Simulation summary

Nb2PdSe2Te4 (space group Cm, no. 8); r²SCAN (remark: doubtful: it includes the strain energy of another functional's geometry); formation energy referenced to the C2/m phases of PdNb2Se6 and PdNb2Te6: 1.804 meV/atom
PdNb2TeSe5 (space group Cm); HISS (remark: doubtful: it includes the strain energy of another functional's geometry); formation energy referenced to the C2/m phases of PdNb2Se6 and PdNb2Te6: -5.759 meV/atom